compound & space group & method & result \\
\hline
ZrSnS4 & P2/m & r2SCAN+rVV10 & density 4.05 g/cm³; energy above competing phases 66 meV/atom; cohesive energy 4.72 eV/atom \\
hexagonal AlNi4As3 & P-6m2, hexagonal & r2SCAN & density 7.25 g/cm³; energy above competing phases 68 meV/atom; cohesive energy 4.18 eV/atom; states at Fermi level 0.60 per eV per atom \\
triclinic Ga7Fe21O40 & P1, triclinic & r2SCAN & density 5.27 g/cm³; energy above competing phases 37 meV/atom; cohesive energy 5.14 eV/atom; states at Fermi level 0.17 per eV per atom \\
triclinic ZrPdO3 & P-1, triclinic & r2SCAN & density 6.81 g/cm³; energy above competing phases 61 meV/atom; cohesive energy 6.08 eV/atom; states at Fermi level 0.06 per eV per atom \\
trigonal MoSnPbO6 & P3, trigonal & r2SCAN & density 6.51 g/cm³; energy above competing phases 156 meV/atom; cohesive energy 4.98 eV/atom \\
triclinic RuScAg2O5 & P1, triclinic & r2SCAN & density 5.97 g/cm³; energy above competing phases 35 meV/atom; cohesive energy 4.88 eV/atom; states at Fermi level 0.23 per eV per atom \\
orthorhombic CoTa2HfB3 & Cmcm, orthorhombic & r2SCAN & density 13.07 g/cm³; energy above competing phases 110 meV/atom; cohesive energy 7.20 eV/atom; states at Fermi level 0.42 per eV per atom \\
Ni2SnO4 & Fd-3m & r2SCAN+U & density 6.38 g/cm³; energy above competing phases 65 meV/atom \\
Ba3ZrO5 & P4/nmm & r2SCAN & density 5.93 g/cm³; energy above competing phases 14 meV/atom; cohesive energy 6.12 eV/atom \\
tetragonal AlAgV2 & P4/nmm, tetragonal & r2SCAN & density 6.58 g/cm³; cohesive energy 4.12 eV/atom; states at Fermi level 0.46 per eV per atom \\
hexagonal Al2Te2S & P6_1, hexagonal & r2SCAN+rVV10 & density 3.91 g/cm³; energy above competing phases 58 meV/atom; cohesive energy 3.83 eV/atom \\
orthorhombic VAsO3 & Pnma, orthorhombic & r2SCAN+U & density 5.31 g/cm³; energy above competing phases 106 meV/atom \\
tetragonal FeThC & P4_2/mmc, tetragonal & PBEsol & density 10.14 g/cm³; energy above competing phases 33 meV/atom; states at Fermi level 0.47 per eV per atom \\
triclinic TiZn2Sr2N4 & P-1, triclinic & r2SCAN & density 5.08 g/cm³; energy above competing phases 26 meV/atom; cohesive energy 4.30 eV/atom \\
rhombohedral BiCu5Y2 & R-3m, rhombohedral & r2SCAN & density 7.68 g/cm³; energy above competing phases 62 meV/atom; cohesive energy 4.11 eV/atom; states at Fermi level 0.40 per eV per atom \\
monoclinic MoZr3N6 & P2_1/m, monoclinic & r2SCAN & density 5.96 g/cm³; energy above competing phases 70 meV/atom; cohesive energy 6.47 eV/atom \\